Q: What does r2SCAN + spin-orbit coupling give for electrons in C8H8BF2LiN2O4 [P21/m] (remark: The electrons are so heavy that they may hop rather than move in bands, which the calculation assumes)?
A: The S at carrier concentration 1e+18 cm⁻³ and T = 300 K is -761 uV/K, the S at carrier concentration 1e+19 cm⁻³ and T = 300 K is -563 uV/K, the S at carrier concentration 1e+20 cm⁻³ and T = 300 K is -363 uV/K and the S at carrier concentration 1e+21 cm⁻³ and T = 300 K is -156 uV/K.

Q: What does r2SCAN + spin-orbit coupling give for free holes in orthorhombic SiAs2 (remark: The undoped crystal's own electrons and holes change the coefficient by 10 μV/K or more up to 10¹⁸ per cm³ at 900 K, and the second set's often at heavier doping and lower temperature too. Those values hang on the gap, and on giving electrons and holes the same relaxation time. r2SCAN usually makes a gap too narrow. HSE06 gives these bands a gap of 1.50 eV)?
A: The S at carrier concentration 1e+18 cm⁻³ and T = 300 K is 428 uV/K, the S at carrier concentration 1e+19 cm⁻³ and T = 300 K is 238 uV/K, the S at carrier concentration 1e+20 cm⁻³ and T = 300 K is 97 uV/K and the S at carrier concentration 1e+21 cm⁻³ and T = 300 K is 27 uV/K.

Q: What does HSE06 + spin-orbit coupling give for holes in ScIrGe [Pnma]?
A: The S at carrier concentration 1e+18 cm⁻³ and T = 300 K is 17 uV/K, the S at carrier concentration 1e+19 cm⁻³ and T = 300 K is 19 uV/K, the S at carrier concentration 1e+20 cm⁻³ and T = 300 K is 40 uV/K and the S at carrier concentration 1e+21 cm⁻³ and T = 300 K is 38 uV/K.

Q: What does HSE06 + spin-orbit coupling give for electrons in K2TiS3 [C2/c]?
A: The S at carrier concentration 1e+18 cm⁻³ and T = 300 K is -610 uV/K, the S at carrier concentration 1e+19 cm⁻³ and T = 300 K is -413 uV/K, the S at carrier concentration 1e+20 cm⁻³ and T = 300 K is -229 uV/K and the S at carrier concentration 1e+21 cm⁻³ and T = 300 K is -59 uV/K.

Q: What does r2SCAN + spin-orbit coupling give for free holes in AgOCN [P21/m]?
A: The S at carrier concentration 1e+18 cm⁻³ and T = 300 K is 657 uV/K, the S at carrier concentration 1e+19 cm⁻³ and T = 300 K is 459 uV/K, the S at carrier concentration 1e+20 cm⁻³ and T = 300 K is 264 uV/K and the S at carrier concentration 1e+21 cm⁻³ and T = 300 K is 95 uV/K.

Q: What does HSE06 + spin-orbit coupling give for n-type carriers in Li2(BF4)F [I41/amd]?
A: The S at carrier concentration 1e+18 cm⁻³ and T = 300 K is -449 uV/K, the S at carrier concentration 1e+19 cm⁻³ and T = 300 K is -256 uV/K, the S at carrier concentration 1e+20 cm⁻³ and T = 300 K is -93 uV/K and the S at carrier concentration 1e+21 cm⁻³ and T = 300 K is -22 uV/K.

Task: estimate the HSE06 + spin-orbit coupling result for free holes in SrLaAuTe2Se [Cmcm].
Answer: S at carrier concentration 1e+18 cm⁻³ and T = 300 K 400 uV/K, S at carrier concentration 1e+19 cm⁻³ and T = 300 K 220 uV/K, S at carrier concentration 1e+20 cm⁻³ and T = 300 K 106 uV/K and S at carrier concentration 1e+21 cm⁻³ and T = 300 K 27 uV/K

Task: estimate the r2SCAN + spin-orbit coupling result for free holes in Li2SnSe3 [Cc].
Answer: S at carrier concentration 1e+18 cm⁻³ and T = 300 K 510 uV/K, S at carrier concentration 1e+19 cm⁻³ and T = 300 K 315 uV/K, S at carrier concentration 1e+20 cm⁻³ and T = 300 K 144 uV/K and S at carrier concentration 1e+21 cm⁻³ and T = 300 K 54 uV/K

Task: estimate the HSE06 + spin-orbit coupling result for n-type carriers in SrCuAs [P63/mmc].
Answer: S at carrier concentration 1e+18 cm⁻³ and T = 300 K -594 uV/K, S at carrier concentration 1e+19 cm⁻³ and T = 300 K -396 uV/K, S at carrier concentration 1e+20 cm⁻³ and T = 300 K -204 uV/K and S at carrier concentration 1e+21 cm⁻³ and T = 300 K -56 uV/K

Q: What does r2SCAN + spin-orbit coupling give for n-type carriers in Bi2O2Se [C2/c] (remark: The undoped crystal's own electrons and holes change the coefficient by 10 μV/K or more up to 10¹⁸ per cm³ at 900 K, and the second set's often at heavier doping and lower temperature too. Those values hang on the gap, and on giving electrons and holes the same relaxation time. r2SCAN usually makes a gap too narrow. HSE06 gives these bands a gap of 1.41 eV)?
A: The S at carrier concentration 1e+18 cm⁻³ and T = 300 K is -438 uV/K, the S at carrier concentration 1e+19 cm⁻³ and T = 300 K is -245 uV/K, the S at carrier concentration 1e+20 cm⁻³ and T = 300 K is -87 uV/K and the S at carrier concentration 1e+21 cm⁻³ and T = 300 K is -22 uV/K.

Task: estimate the HSE06 + spin-orbit coupling result for free holes in InPSe3S [P1].
Answer: S at carrier concentration 1e+18 cm⁻³ and T = 300 K 463 uV/K, S at carrier concentration 1e+19 cm⁻³ and T = 300 K 270 uV/K, S at carrier concentration 1e+20 cm⁻³ and T = 300 K 119 uV/K and S at carrier concentration 1e+21 cm⁻³ and T = 300 K 82 uV/K

Q: What does HSE06 + spin-orbit coupling give for n-type carriers in Hf2ZrNi4Sb4 [I-42m]?
A: The S at carrier concentration 1e+18 cm⁻³ and T = 300 K is -541 uV/K, the S at carrier concentration 1e+19 cm⁻³ and T = 300 K is -345 uV/K, the S at carrier concentration 1e+20 cm⁻³ and T = 300 K is -165 uV/K and the S at carrier concentration 1e+21 cm⁻³ and T = 300 K is -48 uV/K.